DFT results

Crystal, Symmetry, System, expt., Theory, Remark, Result
(CH₃)₃CN adsorbate on Mo(321), -, -, -, rev-vdW-DF2, -, net Bader charge of the adsorbate -0.94 e; work function change upon adsorption at one adsorbate per 1.11 nm² -0.42 eV; top harmonic vibrational frequency of the adsorbed species 3006 cm⁻¹
Nb4N3, I4/mmm, "dissolved W, rich limits set by the pure elements or spontaneous vacancies, ignoring other compounds", -, RPBE on r²SCAN geometries, the same calculation in r2SCAN missed its lab check, "activation energy for Nb-vacancy-mediated diffusion at equilibrium under Nb-rich conditions, referenced to the most stable site 4.82 eV; equilibrium activation energy for diffusion by the Nb vacancy mechanism, relative to its most stable site (N-rich limit) 3.45 eV"
"m-HfO₂ (-111) slab in vacuum (P21/c, 8 cation layers)", -, "relaxed in-plane lattice parameters, as-cut surface areas, clean surfaces", -, r²SCAN+rVV10, the same calculation in HSE06 missed its lab check; the k-mesh can miss a band edge, bulk-referenced ionization potential (average of the two surfaces) 7.29 eV
an isolated pair of neutral N and Te atoms, -, "lowest electronic state found, spin-unrestricted", -, scalar-relativistic r²SCAN, -, S² expectation value at an internuclear distance of 1.6 Å 0.76; S² expectation value at an internuclear distance of 1.8 Å 0.80
an O vacancy near the interface of amorphous Al2O3 on amorphous InGaZn4O7, -, "6.7 Å into the amorphous InGaZn4O7 from interface 2, at a site bonded to 1 Ga + 1 In + 1 Zn, Fermi level at the VBM of amorphous InGaZn4O7, against O2 molecules", -, HISS, one site in one model; not converged with the cell's size; a lower structure may be missing; not checked against measurements, "ΔEf, charge state +2 -0.65 eV"
amorphous Hf2Si2O5N2, -, "reaction Hf-N + H2O → Hf-OH + H-N of one molecule with one Hf-N bond, at one 2.12 Å bond picked as typical, with the attacked Hf bonded to 3 O and 2 N, and the leaving N to 1 Si and 2 Hf at angles of 99° and 135° to the bond", -, PBE0-D3(BJ) on r²SCAN+rVV10 geometries, the same calculation in r2SCAN+rVV10 missed its lab check on reaction energies; a learned potential made the glass; other bonds change too; the search is unsure in glasses with a metal; the attacked bond doesn't fully break, "reaction energy ΔE referenced to the isolated molecule and the bare glass, negative if favorable 0.28 eV"
"β-Si₃N₄(0001) (NH₂: 6.0 nm⁻², NH: 6.0 nm⁻²)", -, "band of the antisymmetric Mo-F stretch of F bonded to Mo (mixed with the motion of the slab's own bonds; wag of NH2 bonded to Si; one mode per cell) at the reacting site after the step N-H* + MoF6 → N-MoF5* + HF, supercell cross-section 1.5 nm²", -, r²SCAN+rVV10, the product may have lower forms, average bond length for the stretching mode 1.899 Å; Cartesian interatomic force constant along the bond 16.8 eV/Å²
gaseous OsO, -, name: osmium monoxide, -, ωB97M-V without VV10//ωB97X-D3(BJ), a ground state's spin is unsure; spin-contaminated; lacks the spin-orbit correction, μ 2.27 D; mean static electronic polarizability volume α′ 7.82 Å^3
N dangling bond (backed by three Ga) with added H near the interface of Al2SiO5 on GaN(0001), -, "at a depth of 1.2 Å in GaN, measured from interface 2 between its N face (000-1) and Al₂SiO₅", -, HSE06 hybrid DFT, one site in one model; shallow levels aren't counted; a lower structure may be missing, thermodynamically stable charge state for EF at the GaN valence band maximum 2 e; stable charge q at the GaN conduction-band edge Fermi level position 0.00 e
sinoite (Si₂N₂O), -, "Vac_O-Hᵢ complex, energetically preferred configuration in each charge state", -, DD-r²SCAN, not checked against measurements, "minimum principal component of the elastic dipole tensor, charge state -1, Fermi level at the valence band maximum (positive for expansion) -11.8 eV; intermediate principal value of the elastic dipole tensor (positive = expansive) for charge state -1, Fermi level at the VBM -2.2 eV; maximum eigenvalue of the elastic dipole tensor Pij for q = -1 and EF = E_VBM (positive = expansive) 1.3 eV"
Al(CH3CH(CH2)CH3)2(CH2CHCH2) adsorbed on Al/Rh-terminated RhAl(110), -, -, -, rev-vdW-DF2, this method missed its lab check; a bond is so stretched that an adsorbate may be little more than its pieces, "adsorption energy ΔE_ads (exothermic negative) -2.70 eV; formation energy relative to Al(s), CH₄(g) and H₂(g) 5.78 eV"
ZrO₂ (polar orthorhombic Pca2₁) doped with Tm on 18.8% of the cation sublattice and charge-balanced by vacancies on 4.69% of O sites, -, "0 GPa, Zr₂₆Tm₆O₆₁ quasirandom supercell, single configuration", -, r2SCAN meta-GGA, not checked against measurements; the polar phase is strongly distorted, ⟨ε∞⟩ 4.79
the reaction CH3CO* → CH2CO* + H* on Ir(111), -, -, -, r²SCAN+rVV10//rev-vdW-DF2, not checked against measurements, "surface reaction energy ΔE, each adsorbate in its own cell 0.11 eV"
the aqueous half-reaction [Co(OH)(H2O)5]²⁺ + H⁺ + e⁻ ⇌ [Co(H2O)6]²⁺, -, -, -, ωB97M-V/SMD//B3LYP-D4 with 12 explicit outer waters, the method's mean absolute error on like measurements is 0.19 V, standard potential E° vs. SHE 1.92 V
gaseous W(NtBu)2(OtBu)2, -, -, -, PBE0-D3(BJ), -, electric dipole moment 0.86 D; HOMO eigenvalue -6.20 eV; calculated HOMO–LUMO gap 5.92 eV; zero-point energy (ZPE) 1325.6 kJ mol⁻¹; standard molar entropy S°_m(298 K) 757 J/(mol K); harmonic frequency of the mode with the highest IR intensity 1010 cm⁻¹
CH₃CHCHCCH(ads) on IrAl(110) with Al/Ir termination, -, -, -, rev-vdW-DF2, -, "shortest interfacial C–Ir bond, adsorbate C to surface Ir 2.08 Å; shortest interfacial C–Al bond, adsorbate C to surface Al 2.23 Å; largest C-C bond length inside the adsorbate 1.52 Å"
amorphous SiO2 with 4.1 OH per nm², -, "reaction [C5H9O2]* + Ru(EtCp)2 → EtCp* + [C5H9O2]Ru(EtCp) (Ru(EtCp)2 = bis(ethylcyclopentadienyl)ruthenium) at a full inhibitor layer of pivalic acid (bound by tBuCOOH + OH* → C5H9O2* + H2O; 2.8 per nm²), 1.45 nm² cell", -, rev-vdW-DF2//r²SCAN+rVV10, "not checked against measurements; from a constrained structure, not a true saddle; one patch of a glass that a learned potential made; the slab has a lower form", apparent activation energy relative to the separated reactants 4.03 eV; activation energy from the adsorbed state 4.61 eV
aqueous [Ce(NH₃)(OH)(H₂O)₆]²⁺ ion, -, "distorted square antiprismatic, doublet", -, B3LYP-D4/C-PCM with no outer waters, -, O–H bond length for the most positively charged H 0.970 Å; zero-point vibrational energy 496.0 kJ mol⁻¹; coordination number of Ce 8
RbGa7, R-3m, r2SCAN structure, -, r²SCAN + spin-orbit coupling + Boltzmann transport with a constant relaxation time, the same calculation in r2SCAN missed its lab check on Hall coefficients for a constant mean free path; a component's sign depends on the scattering that is assumed; so anisotropic that a polycrystal's value can lie far from the mean, "ordinary low-field Hall coefficient RH for B ∥ a at 295 K (negative for electrons) -37.0 ×10⁻¹⁰ m³/C; ordinary part of the weak-field Hall coefficient at 295 K for H//c (RH < 0 if electron-like) 23.5 ×10⁻¹⁰ m³/C; ordinary RH at 295 K (low-field limit, directional average, negative if electron-like) -16.8 ×10⁻¹⁰ m³/C"
cyclo[CH2CH2CH2CH2CHCH] adsorbed on W(110), -, -, -, RPBE//rev-vdW-DF2, the same calculation in rev-vdW-DF2 missed its lab check, adsorption energy ΔE_ads (exothermic negative) -0.47 eV; ΔEf [CH₄(g)/H₂(g) reference] 5.56 eV
4H-SiC, -, "Be_C center, C_k site, net magnetic moment 2 μB when the charge is 0 and 1 μB when it is -1", "SiC (6H, P63mc): defect level above the valence band = 0.6 eV (for Be, acceptor, deep Be centres with adjacent C vacancy), defect level above the valence band = 420 meV (for Be, 300 to 1000 K, acceptor, Hall data)", HSE06 hybrid DFT, the same atoms are lower as another defect; the spin is unsure, acceptor ionization energy (0/-1) 1.65 eV; (0/-1) level's depth below the conduction band minimum 1.49 eV
amorphous InGaZnO4 of low density (5.24 g/cm³), -, "In atom (bonded to 4 O; to 5 O without the defect; 2.54 Å from the defect) at an O vacancy (charge +2; the missing O was bonded to 1 In, 1 Ga and 1 Zn; nearest metals In at 2.5 Å, Zn at 2.7 Å, Ga at 2.8 Å, Zn at 3.0 Å and In at 3.1 Å)", -, HSE06 on r²SCAN geometries, "such values missed their lab check, which had only other elements; a learned potential made the glass", QCC C_Q for In-115 -265 MHz
"B-doped layered hexagonal Al₀.₆₇Sc₀.₃₃N (8.33% of cation sites, layers held flat)", -, "in-plane lattice fixed to that of wurtzite (0001) at +3% biaxial strain, one Al₂₈Sc₁₆B₄N₄₈ special quasirandom structure", -, r²SCAN+rVV10, -, effective coordination of N atoms 3.5; average first-shell bond length of N 1.874 Å
C2H4 adsorbed on N-terminated ε-TaN(10-11), -, -, -, RPBE//rev-vdW-DF2, the same calculation in rev-vdW-DF2 missed its lab check, adsorption energy ΔE_ads (exothermic negative) -1.30 eV; ΔEf [CH₄(g)/H₂(g) reference] 1.13 eV
free-standing InSe monolayer with Na at the In site, -, -, -, HSE06 hybrid DFT, the same atoms are lower as another defect; not checked against measurements, formation energy when neutral (from bcc Na and solid In) 0.91 eV
an extra Mo atom in amorphous Ti35Al15N50, -, "relaxed from the largest voids, mean over sites", -, r2SCAN meta-GGA, this method missed its lab check; a learned potential made the glass; the electronic state varies in some hops; single hops understate the barrier to diffusion, activation energy of the lowest-barrier elementary jump 2.02 eV; E_sol at the TS of the minimum-barrier hop (vs. bulk Mo) 3.44 eV
"CH₃NH₂ on Ni-terminated δ-Ni₂Si(100), indexed with b < a < c", -, -, -, r²SCAN+rVV10//rev-vdW-DF2, the same calculation in rev-vdW-DF2 missed its lab check on binding energies, Gibbs free energy change on adsorption (harmonic) at 200 °C and 10 Pa -0.34 eV; Gibbs free energy change on adsorption (harmonic) at 300 °C and 10 Pa -0.10 eV; Gibbs free energy change on adsorption (harmonic) at 400 °C and 10 Pa 0.13 eV
CHCHCHCH/C54-TiSi₂(111) (Si-terminated), -, -, -, RPBE//rev-vdW-DF2, the same calculation in rev-vdW-DF2 missed its lab check, ΔEf [CH₄(g)/H₂(g) reference] 5.66 eV
the gas-phase reaction V(OiPr)4 + NH3 → V(NH2)(OiPr)3 + iPrOH, -, -, -, ωB97M(2)//PBE0-D3(BJ), not checked against measurements, enthalpy change of the reaction at 298 K 57.0 kJ mol⁻¹
the gas-phase dissociative ionization e⁻ + Si(OH)(OEt)2 → Si(OEt)2⁺ + OH + 2 e⁻, -, -, -, ωB97M-V//ωB97X-D3(BJ), not checked against measurements, thermodynamic energy threshold E_thr at 0 K 11.57 eV
AlAs, F-43m, "Ti_Al at the (110) APB, after a lateral shift from the ideal structure, charge state +1", -, HSE06 on r²SCAN geometries, not checked against measurements, "E_seg at the site nearest the fault plane, negative for binding 0.282 eV; minimum segregation energy among sites near the fault, negative if attractive -0.067 eV"
gaseous Si2H3, -, name: disilenyl radical, -, ωB97M-V without VV10//ωB97X-D3(BJ), not checked against measurements, mean static electronic polarizability volume α′ 11.1 Å^3